With r²SCAN, we obtain for tetragonal Hf₃TiC₂N₂ (space group P4mm) a density of states within about 0.4 eV of the Fermi level of 0.220 states/eV per atom.